Calculated properties

Q: What does r2SCAN meta-GGA give for the (010) facet of Ca2FeRhO6 (space group P-1, #2) (terminated by O (out of CaO2), with Rh beneath)?
A: The work function φ is 5.47 eV.

Q: What does r2SCAN meta-GGA give for the (111) facet of ScAg2Al (space group Fm-3m, #225) (Ag-terminated, with Al beneath)?
A: The work function φ is 3.85 eV.

Task: estimate the r2SCAN meta-GGA result for the (101) facet of LaCoIn5 (space group P4/mmm, #123) (In-terminated, with In and CoIn beneath).
Answer: work function φ 4.11 eV

Q: What does r2SCAN meta-GGA give for the (100) facet of La2RhGa (space group P2_1/m, #11) (Ga-terminated, with La beneath)?
A: The work function φ is 3.08 eV.